Calculated properties

Crystal & Case & Method & Highest occupied orbital energy (0.125 Å apart) [eV] & Highest occupied orbital energy (0.15 Å apart) [eV] & Highest occupied orbital energy (0.2 Å apart) [eV] & Highest occupied orbital energy (0.25 Å apart) [eV] & Highest occupied orbital energy (0.3 Å apart) [eV] & Highest occupied orbital energy (0.35 Å apart) [eV] \\
\hline
an isolated pair of neutral C and Kr atoms & lowest electronic state found & scalar-relativistic r2SCAN & -3.62 & -3.57 & -2.65 & -2.98 & -3.18 & -3.64 \\